Simulation summary

We ran PBEsol+U on a neutral Mn-on-Ge antisite in CaMnGe2O7 in C2 (33-atom cell) and found that its net spin magnetization integrated over the cell is 12 Bohr magnetons and its largest single-site spin moment (m_max) is 3.198 Bohr magnetons. We ran PBEsol+U on substitutional sodium on the titanium site in TiO₂-II (1 in every 8 substituted) (remark: doubtful: the moment doesn't fit the electron count, so bands are partly filled on this k-mesh) and found that its net spin magnetization integrated over the cell is 1.969 Bohr magnetons and its largest single-site spin moment (m_max) is 0.550 Bohr magnetons. We ran optB88-vdW on substitutional iridium on the tantalum site in Ba₂AlTaO₆ in Fm3̄m, #225 (1 in every 4 substituted) and found that its net spin magnetization integrated over the cell is 2 Bohr magnetons and its largest single-site spin moment (m_max) is 0.960 Bohr magnetons. We ran HSE06 on substitutional gold on the gallium site (site 1 of 3) in Ga₇Te₁₀ in R32, #155 (1 in every 14 substituted) (remark: doubtful) and found that its net spin magnetization integrated over the cell is 1.999 Bohr magnetons. When a neutral cesium-site vacancy in Cs₂N₃Br in P4/mbm, #127 (24 atoms per supercell) is calculated with revTPSS, the net spin magnetization integrated over the cell is 1 Bohr magnetons and the largest single-site spin moment (m_max) is 0.099 Bohr magnetons. When a neutral barium-site vacancy in BaSn₂F₅I in Pmma, #51 (36 atoms per supercell) is calculated with r2SCAN+rVV10 (remark: doubtful: the moment doesn't fit the electron count, so bands are partly filled on this k-mesh), the net spin magnetization integrated over the cell is 1.333 Bohr magnetons and the largest single-site spin moment (m_max) is 0.236 Bohr magnetons. We ran r²SCAN on a neutral H vacancy (1-fold site) in K3MnH5 in I4/mcm (36-atom cell) (remark: not the ground state) and found that its net spin magnetization integrated over the cell is 19 Bohr magnetons and its largest single-site spin moment (m_max) is 3.654 Bohr magnetons. When Te substituting for Cu in orthorhombic CuGeO3 in Pmma (1 in 8) is calculated with BEEF-vdW (remark: not the ground state; doubtful), the net spin magnetization integrated over the cell is 5 Bohr magnetons and the largest single-site spin moment (m_max) is 0.599 Bohr magnetons. We ran rMS-RPBEl on substitutional ruthenium on the copper site in chalcopyrite CuGaS₂ (1 in every 10 substituted) and found that its net spin magnetization integrated over the cell is 3 Bohr magnetons and its largest single-site spin moment (m_max) is 1.892 Bohr magnetons. When N substituting for O (site 1 of 3) in SrGa2O4 in Ama2 (1 in 24) is calculated with r²SCAN, the net spin magnetization integrated over the cell is 1 Bohr magnetons and the largest single-site spin moment (m_max) is 0.657 Bohr magnetons. We ran r2SCAN+D4 on neutral antisite carbon on the nitrogen sublattice in C₃N in Cmmm, #65 (32 atoms per supercell) (remark: doubtful: the moment doesn't fit the electron count, so bands are partly filled on this k-mesh) and found that its net spin magnetization integrated over the cell is 0.556 Bohr magnetons and its largest single-site spin moment (m_max) is 0.105 Bohr magnetons. We ran rVV10 on substitutional phosphorus on the sulfur site (site 2 of 3) in Zr₂TiS₆ in P3̄m1, #164 (1 in every 24 substituted) (remark: doubtful) and found that its net spin magnetization integrated over the cell is 0.333 Bohr magnetons and its largest single-site spin moment (m_max) is 0.068 Bohr magnetons. We ran r²SCAN on a neutral germanium-site vacancy (site 1 of 3) in gamma-PbGe₄O₉ (28 atoms per supercell) and found that its net spin magnetization integrated over the cell is 0.074 Bohr magnetons and its largest single-site spin moment (m_max) is 0.309 Bohr magnetons. We ran r2SCAN+rVV10 on substitutional cobalt on the boron site in c-BAs (1 in every 27 substituted) and found that its net spin magnetization integrated over the cell is 2 Bohr magnetons and its largest single-site spin moment (m_max) is 1.516 Bohr magnetons. When a neutral titanium-site vacancy in half-Heusler TiPdGe (48 atoms per supercell) is calculated with HSE06, the net spin magnetization integrated over the cell is 2 Bohr magnetons. When substitutional platinum on the beryllium site in beta-BeO (doped with 6.25% platinum) is calculated with PBEsol, the net spin magnetization integrated over the cell is 2 Bohr magnetons and the largest single-site spin moment (m_max) is 0.996 Bohr magnetons. When substitutional bismuth on the tin site in Al₂SnWO₈ in Cm, #8 (1 in every 4 substituted) is calculated with mBEEF, the net spin magnetization integrated over the cell is 1.001 Bohr magnetons and the largest single-site spin moment (m_max) is 0.222 Bohr magnetons. We ran TM on substitutional vanadium on the lead site in rocksalt PbTe in Fm3̄m, #225 (1 in every 16 substituted) and found that its net spin magnetization integrated over the cell is 2.999 Bohr magnetons and its largest single-site spin moment (m_max) is 2.597 Bohr magnetons. When substitutional gallium on the iron site in Na₂FeSe₂ in Ibam, #72 (1 in every 6 substituted) is calculated with r2SCAN+rVV10 (remark: not the ground state), the net spin magnetization integrated over the cell is 19 Bohr magnetons and the largest single-site spin moment (m_max) is 3.369 Bohr magnetons. We ran r2SCAN+D3(BJ)-ATM on a neutral scandium-site vacancy (4-fold site) in Sc₂I₃ in C2/m, #12 (30 atoms per supercell) and found that its net spin magnetization integrated over the cell is 3 Bohr magnetons and its largest single-site spin moment (m_max) is 0.356 Bohr magnetons. We ran LDA on a neutral yttrium-site vacancy in YInAl₂N₄ in I4̄, #82 (40 atoms per supercell) and found that its net spin magnetization integrated over the cell is 3 Bohr magnetons and its largest single-site spin moment (m_max) is 0.383 Bohr magnetons. We ran mBEEF on substitutional gallium on the nickel site (4-fold site) in Ni₂Mo₃O₈ in P6₃mc, #186 (1 in every 4 substituted) (remark: doubtful: the moment doesn't fit the electron count, so bands are partly filled on this k-mesh) and found that its net spin magnetization integrated over the cell is 6.529 Bohr magnetons and its largest single-site spin moment (m_max) is 1.664 Bohr magnetons. We ran PBEsol on substitutional cadmium on the gallium site in β-AgGaO₂ (1 in every 8 substituted) (remark: doubtful) and found that its net spin magnetization integrated over the cell is 0.214 Bohr magnetons and its largest single-site spin moment (m_max) is 0.029 Bohr magnetons. We ran optPBE-vdW on N substituting for S in Ba2Se3S in P1 (16.7% N) and found that its net spin magnetization integrated over the cell is 1 Bohr magnetons and its largest single-site spin moment (m_max) is 0.441 Bohr magnetons.